We ran GGA-PBEsol on Mg2Ga2O5 (space group R3m) and found that its shear modulus (VRH average) is 45.51 GPa, its Hill Young's modulus EH is 124.6 GPa, its elastic stiffness coefficient c11 is 226.8 GPa, its elastic stiffness coefficient c12 is 161.6 GPa and its elastic stiffness coefficient c13 is 99.54 GPa.
When Nb3Ti (space group Fm-3m, no. 225) (at the lattice parameters of TiW3) is calculated with revTPSS, the density of states N(E) averaged over approximately EF ± 0.2 eV is 1.640 states/eV per atom and the average Fermi velocity is 4.434 10⁵ m/s.
When BaSr2Hf3O9 (space group P4/mmm) is calculated with r²SCAN (remark: doubtful), the directionally averaged hole effective mass (harmonic mean) is 1.369 m0.
We ran SCAN on ordered Si0.75Ge0.25SSe (space group Imm2, no. 44) (remark: doubtful) and found that its directionally averaged hole effective mass (harmonic mean) is 1.112 m0.
When gamma-molybdenum monocarbide (space group P-6m2, no. 187) is calculated with PET-OMAD-S (machine-learned potential), the volume is 10.2 Å³/atom.
When ordered V2BSn0.5Ge0.5 (space group P-6m2, no. 187) is calculated with HSE, the volume is 12.8 Å³/atom.
We ran HSE06+D3(BJ) on AsSCl (space group P3m1, no. 156) (at the lattice parameters of SbSCl) and found that its calculated Eg is 1.72 eV.
When RuIrGa2 (space group Fm-3m) is calculated with GGA-PBEsol, the density of states N(E) averaged over approximately EF ± 0.2 eV is 0.328 states/eV per atom, the average Fermi velocity is 7.342 10⁵ m/s, the shear modulus (VRH average) is 105.8 GPa, the Hill Young's modulus EH is 276.9 GPa, the elastic stiffness coefficient c11 is 384.2 GPa and the elastic stiffness coefficient c12 is 168.2 GPa.